Computed values

r2SCAN meta-GGA run on O6 Ru1 Sr2 Tc1 [P21/c] finished: maximum spin polarization of the current over all directions = 0.0 %, maximum altermagnetic splitting ΔE_max = 0.00 eV, mean altermagnetic band splitting = 0.000 eV, energy by which the lowest altermagnetic ordering is favored over its best non-AM competitor = -21.1 meV per magnetic atom
r2SCAN meta-GGA run on As2 Co3 Mn5 [P42/mmc] finished: maximum spin polarization of the current over all directions = 0.0 %, maximum altermagnetic splitting ΔE_max = 0.00 eV, mean altermagnetic band splitting = 0.000 eV, energy by which the lowest altermagnetic ordering is favored over its best non-AM competitor = -36.8 meV per magnetic atom
r2SCAN meta-GGA run on ScCoSn [Cm] finished: maximum spin polarization of the current over all directions = 0.0 %, maximum altermagnetic splitting ΔE_max = 0.00 eV, mean altermagnetic band splitting = 0.000 eV, energy by which the lowest altermagnetic ordering is favored over its best non-AM competitor = -5.8 meV per magnetic atom
r2SCAN+U run on VO2(M1) [P21/c] finished: maximum spin polarization of the current over all directions = 0.0 %, maximum altermagnetic splitting ΔE_max = 0.00 eV, mean altermagnetic band splitting = 0.000 eV, energy by which the lowest altermagnetic ordering is favored over its best non-AM competitor = -24.7 meV per magnetic atom
r2SCAN meta-GGA run on Ca2 Mn1 O6 Os1 [P21/c] finished: maximum spin polarization of the current over all directions = 0.0 %, maximum altermagnetic splitting ΔE_max = 0.00 eV, mean altermagnetic band splitting = 0.000 eV, energy by which the lowest altermagnetic ordering is favored over its best non-AM competitor = -57.2 meV per magnetic atom
r2SCAN+U run on MnCrF6 [C2/c] finished: maximum spin polarization of the current over all directions = 0.0 %, maximum altermagnetic splitting ΔE_max = 0.00 eV, mean altermagnetic band splitting = 0.000 eV, energy by which the lowest altermagnetic ordering is favored over its best non-AM competitor = -1.2 meV per magnetic atom
r2SCAN meta-GGA run on O6 Rb1 Ru1 Te1 [Imma] finished: maximum spin polarization of the current over all directions = 0.0 %, maximum altermagnetic splitting ΔE_max = 0.00 eV, mean altermagnetic band splitting = 0.000 eV, energy by which the lowest altermagnetic ordering is favored over its best non-AM competitor = -4.9 meV per magnetic atom
r2SCAN+rVV10 run on Mn1 Rb1 S4 Ta1 [Ama2] finished: maximum spin polarization of the current over all directions = 0.0 %, maximum altermagnetic splitting ΔE_max = 0.00 eV, mean altermagnetic band splitting = 0.000 eV, energy by which the lowest altermagnetic ordering is favored over its best non-AM competitor = -6.2 meV per magnetic atom
r2SCAN+rVV10 run on Cl5 N1 Rb2 Tc1 [Pnma] finished: maximum spin polarization of the current over all directions = 0.0 %, maximum altermagnetic splitting ΔE_max = 0.00 eV, mean altermagnetic band splitting = 0.000 eV, energy by which the lowest altermagnetic ordering is favored over its best non-AM competitor = -2.6 meV per magnetic atom
r2SCAN+U run on Mn2 O5 W1 [I41/amd] finished: maximum spin polarization of the current over all directions = 0.0 %, maximum altermagnetic splitting ΔE_max = 0.00 eV, mean altermagnetic band splitting = 0.000 eV, energy by which the lowest altermagnetic ordering is favored over its best non-AM competitor = -0.3 meV per magnetic atom
r2SCAN+rVV10 run on I6 Ni1 Tc1 [P42/m] finished: maximum spin polarization of the current over all directions = 0.0 %, maximum altermagnetic splitting ΔE_max = 0.00 eV, mean altermagnetic band splitting = 0.000 eV, energy by which the lowest altermagnetic ordering is favored over its best non-AM competitor = -6.6 meV per magnetic atom
r2SCAN+U run on Co1 Cu1 O6 Se2 [P21/c] finished: maximum spin polarization of the current over all directions = 0.0 %, maximum altermagnetic splitting ΔE_max = 0.00 eV, mean altermagnetic band splitting = 0.000 eV, energy by which the lowest altermagnetic ordering is favored over its best non-AM competitor = -2.1 meV per magnetic atom
r2SCAN meta-GGA run on Cr1 S3 V1 [P-31c] finished: maximum spin polarization of the current over all directions = 0.0 %, maximum altermagnetic splitting ΔE_max = 0.00 eV, mean altermagnetic band splitting = 0.000 eV, energy by which the lowest altermagnetic ordering is favored over its best non-AM competitor = -6.1 meV per magnetic atom
r2SCAN+U run on tetragonal MoO2 finished: maximum spin polarization of the current over all directions = 0.0 %, maximum altermagnetic splitting ΔE_max = 0.00 eV, mean altermagnetic band splitting = 0.000 eV, energy by which the lowest altermagnetic ordering is favored over its best non-AM competitor = -167.0 meV per magnetic atom
r2SCAN+U+rVV10 run on Ca3 Cl2 Fe2 O5 [I4/mmm] finished: maximum spin polarization of the current over all directions = 0.0 %, maximum altermagnetic splitting ΔE_max = 0.00 eV, mean altermagnetic band splitting = 0.000 eV
r2SCAN+U run on Ag1 F4 V1 [P21/c] finished: maximum spin polarization of the current over all directions = 0.0 %, maximum altermagnetic splitting ΔE_max = 0.00 eV, mean altermagnetic band splitting = 0.000 eV, energy by which the lowest altermagnetic ordering is favored over its best non-AM competitor = -6.6 meV per magnetic atom
r2SCAN meta-GGA run on VMnP2 [Pmn21] finished: maximum spin polarization of the current over all directions = 0.0 %, maximum altermagnetic splitting ΔE_max = 0.00 eV, mean altermagnetic band splitting = 0.000 eV, energy by which the lowest altermagnetic ordering is favored over its best non-AM competitor = -24.8 meV per magnetic atom
r2SCAN+rVV10 run on MnNb2S4 [Pnnm] finished: maximum spin polarization of the current over all directions = 0.0 %, maximum altermagnetic splitting ΔE_max = 0.00 eV, mean altermagnetic band splitting = 0.000 eV, energy by which the lowest altermagnetic ordering is favored over its best non-AM competitor = -54.4 meV per magnetic atom
r2SCAN meta-GGA run on Cl2 Cu1 [C2/c] finished: maximum spin polarization of the current over all directions = 0.0 %, maximum altermagnetic splitting ΔE_max = 0.00 eV, mean altermagnetic band splitting = 0.000 eV, energy by which the lowest altermagnetic ordering is favored over its best non-AM competitor = -17.8 meV per magnetic atom
r2SCAN meta-GGA run on millerite (NiS) [R3m] finished: maximum spin polarization of the current over all directions = 0.0 %, maximum altermagnetic splitting ΔE_max = 0.00 eV, mean altermagnetic band splitting = 0.000 eV
r2SCAN+U run on La1 Mn1 O3 [Pnma] finished: maximum spin polarization of the current over all directions = 0.0 %, maximum altermagnetic splitting ΔE_max = 0.00 eV, mean altermagnetic band splitting = 0.000 eV, energy by which the lowest altermagnetic ordering is favored over its best non-AM competitor = -92.8 meV per magnetic atom
r2SCAN+U run on Al1 Cr1 O6 Y2 [P21/c] finished: maximum spin polarization of the current over all directions = 0.0 %, maximum altermagnetic splitting ΔE_max = 0.00 eV, mean altermagnetic band splitting = 0.000 eV, energy by which the lowest altermagnetic ordering is favored over its best non-AM competitor = -0.6 meV per magnetic atom
r2SCAN+rVV10 run on Cu1 Fe1 I4 [I-4] finished: maximum spin polarization of the current over all directions = 0.0 %, maximum altermagnetic splitting ΔE_max = 0.00 eV, mean altermagnetic band splitting = 0.000 eV
r2SCAN+U+rVV10 run on I3 V1 [P-1] finished: maximum spin polarization of the current over all directions = 0.0 %, maximum altermagnetic splitting ΔE_max = 0.00 eV, mean altermagnetic band splitting = 0.000 eV